DFT results

## bare Ge(100), with buckled dimers (p(2×2)), C atom (in C3H8N; bonded to 3 H and N) of the adsorbed product of the step Hf(NEtMe)4 → Hf(NEtMe)3* + NEtMe*, coverage 0.78 per nm²
PBEsol ΔSCF on r2SCAN+rVV10 geometries results
remark: not checked against measurements; the product may have lower forms
carbon 1s core-electron binding-energy shift relative to C bonded to 3 H and N in gaseous Hf(NEtMe)4, averaged over 4 such atoms: -0.70 eV

## bond-breaking step HCHO* → CH2* + oxygen adatom on ruthenium (0001) with a preadsorbed PF3 density of 2.9 nm⁻², periodic surface cell of 1.02 square nanometres
RPBE//rev-vdW-DF2 results
remark: any barrier to entering the layer is left out
TS energy vs. gas-phase reactant: 0.40 eV

## fluorinated wurtzite ZnO(10-10), with 11.9 F per nm², ligand transfer F* + PCl3 → Cl* + PFCl2, which hands Cl to a top Zn atom (originally bonded to 4 F and 1 O), 1.34 nm² cell
HSE06-D3(BJ)//r2SCAN+rVV10 results
remark: not checked against measurements; the product has a lower form; the surface is metastable, as it has a lower form
ΔE (separated reactants → separated products): 0.05 eV
energy of the desorbed gaseous product relative to its adsorbed state: 0.67 eV

## tetragonal lead titanium oxide, substitutional Rh impurity at the Ti site
DD-RSH-CAM results
remark: a lower state may be missing
ZPL energy for hole capture by the -2 charge state: 2.23 eV
relaxation energy for hole capture in charge state -2: 1.65 eV
avg. phonon energy (h⁺ capture at q = -2): 48 meV
Huang–Rhys factor (lower bound) for hole capture in the -2 charge state: 34.1
classical hole capture barrier from the configuration coordinate diagram (initial charge -2): 0.05 eV

## combined attack of H3PO4(aq) and H3O⁺(aq) that cleaves the Si–N bond in silicon nitride modeled as the cluster Si(OH)3-NHSi(OH)3, associative mechanism, 3 additional explicit waters, preformed etchant complex at 1 mol/L
ωB97M-V/SMD//B3LYP-D4 results
remark: this method missed its lab check
electronic energy ΔE of the prereaction complex referenced to the free reactants: -71.6 kJ/mol
relative electronic energy of TS1 (Si–O bond forming, separated reactants = 0): -41.6 kJ/mol
electronic energy of the intermediate (IM, adduct) relative to the separated-reactant asymptote: -90.4 kJ/mol
second-step (Si–N bond scission) transition-state electronic energy relative to the reactants at infinite separation: -77.0 kJ/mol
electronic energy of the post-reactive complex measured from the reactants at infinite separation: -135.2 kJ/mol

## In-Ga-Zn oxide (amorphous, 3:2:1 metal atomic ratio), Zn atom (bonded to 4 O; 3.98 Å from the defect) at an O vacancy (charge +2; the missing O was bonded to 1 In and 2 Ga; nearest metals In at 2.3 Å, Ga at 2.3 Å, Ga at 2.4 Å, In at 2.9 Å and In at 3.4 Å)
r2SCAN meta-GGA results
remark: such values missed their lab check; a learned potential made the glass; includes a lasting rearrangement of the glass
QCC C_Q for Zn-67: 25.7 MHz
electric-field-gradient (EFG) asymmetry η: 0.18

## boron nitride [P6_3mc, no. 186], WZ, (0001)[2-1-10] shear loading, other σij = 0
r2SCAN meta-GGA results
true shear stress at a shear strain of 21%: 63.2 GPa
true shear stress at a shear strain of 24.5%: 69.6 GPa
true shear stress at a shear strain of 28%: 73.6 GPa
true shear stress at a shear strain of 28.4%: 73.6 GPa

## initially bare Al(100), then modified (added F: 6.3 per nm²), recoil ejection of F from the surface, kick along the outward normal to the F atom, which has 1 F-Al bond to the surface and is outermost, 1.27 nm² cell at 0 K
PBEsol on r2SCAN geometries results
remark: the same calculation in r2SCAN missed its lab check on differences between elements' cohesive energies
unrelaxed removal energy of neutral F (all atoms fixed): 7.36 eV